DFT results

Al4TeSe2S (space group P3m1), +0.75% biaxial strain in the (0001) plane by PBE+D3(BJ) (remark: without LO-TO splitting) → ω_max(Γ) 458 cm^-1
HfSn3S8, sheet by HSE06@PBE → electron affinity (EA) 5.53 eV